At the RPBE level, NiCu3 (Pmm2) shows a density of electronic states g(E) within roughly 0.2 eV on either side of the Fermi level of 0.538 states/eV per atom.

At the r2SCAN meta-GGA level, ordered Ta₀.₅Nb₀.₅ (Cmmm, #65) (shear strain of +2.25% between the [010] and [001] directions) shows a density of electronic states g(E) within roughly 0.2 eV on either side of the Fermi level of 1.345 states/eV per atom, an average Fermi velocity of 5.505 10⁵ m/s, an energy relative to the unstrained structure of 1.644 meV atom⁻¹ and a shear stress τ of 1.356 GPa.

At the DFT (PBE) level, Pd6GeSi2 (P-6) (+2% uniaxial strain along [0001], other dimensions held) (remark: doubtful: the k-mesh, or the interpolation on it, may be too coarse) shows a density of electronic states g(E) within roughly 0.2 eV on either side of the Fermi level of 0.227 states/eV per atom.

At the DFT (PBEsol) level, rock-salt HfC (20 GPa) shows a density of electronic states g(E) within roughly 0.2 eV on either side of the Fermi level of 0.141 states/eV per atom, an isotropically averaged Drude plasma energy of 3.552 eV and a direction-averaged resistivity scaling figure of merit (ρ0λ) of 27.68 10⁻¹⁶ Ω m².